Calculated properties

formula & space group & case & method & calculated band-gap energy [eV] \\
\hline
ScInAl$_2$N$_4$ & P1 & P1 order with 67% unlike pairs & PBE & 2.2 \\